Calculations on Ni₅Ir₄ (space group No. 139) with r²SCAN yield a states at Fermi level with spin-orbit coupling of 1.27 per eV per atom and a cohesive energy with spin-orbit coupling of 5.33 eV/atom. Calculations on Mg₅ZnGa (space group No. 123) with r²SCAN yield a resistivity times mean free path along worst axis of 11.0 ×10⁻¹⁶ Ω m². With r²SCAN, we obtain for BaPt₃Ge₂ (space group No. 12) a formation energy of -0.70 eV per atom. With r²SCAN, we obtain for Sc₄GaTe (space group No. 62) a volume of 22.3 Å³ per atom. Calculations on NaTl-type LiGa with r²SCAN yield an interband ε2 (3 eV) of 29 and an interband ε2 (5 eV) of 4.3. With r²SCAN, we obtain for TiRh₄Zn₃ (space group No. 123) a resistivity times mean free path along worst axis of 15.3 ×10⁻¹⁶ Ω m². With r2SCAN+rVV10, we obtain for Rb₂SiTeSe₂ (space group No. 12) a hole mass (along b) of 0.83 m_e, a hole mass (at 12° from c) of 1.1 m_e and a hole mass (at 12° from the normal to the bc plane) of 2.4 m_e. With r2SCAN+rVV10, we obtain for C₁₂H₈Br₂O (space group No. 37) a bulk over shear modulus of 2.35, a longitudinal sound speed of 2.83 km/s, a transverse sound speed of 1.48 km/s, a mean sound speed of 1.65 km/s, a Debye temperature of 216 K and a minimum lattice thermal conductivity of 0.62 W/(m K). Calculations on Li₂SrUCl₈ (space group No. 65) with HSE06 yield a computed least direct gap of 3.30 eV. Calculations on KPbMoF₆ (space group No. 163) with r2SCAN+U yield a volume of 18.1 Å³ per atom. Calculations on Na₃OsN₂ (space group No. 14) with r²SCAN yield a mean Bader charge (Na) of 0.83 e, a mean Bader charge (Os) of 0.32 e and a mean Bader charge (N) of -1.41 e. With r2SCAN+rVV10, we obtain for Tl₂AgSnTe₄ (space group No. 5) a volume of 33.3 Å³ per atom. With r²SCAN, we obtain for Zr2Mn3Fe (space group Ama2) a resistivity times mean free path along worst axis of 41.0 ×10⁻¹⁶ Ω m². Calculations on CsMgInAs₂ (space group No. 12) with r2SCAN+rVV10 yield a volume of 31.9 Å³ per atom. With r²SCAN, we obtain for Re₂P (space group No. 62) a mean Bader charge (Re) of 0.20 e and a mean Bader charge (P) of -0.39 e. Calculations on Co2FeS4 (space group P4122) with r²SCAN yield a site moments (Fe) of 3.58 μB.